DFT results

| Formula | Symmetry | Method | Remark | Result |
|---|---|---|---|---|
| Hg2SnSiP4 | I-4 | DFT (PBEsol) | - | Voigt–Reuss–Hill shear modulus 35.51 GPa; Hill-averaged Young's modulus 91.90 GPa; elastic tensor component C11 106.8 GPa; elastic tensor component C12 57.01 GPa; elastic tensor component C13 59.97 GPa |
| trigonal Ni6PtGe4 | P3m1 | LAK | doubtful: it includes the strain energy of another functional's geometry | ΔE_f -0.1 eV atom⁻¹ |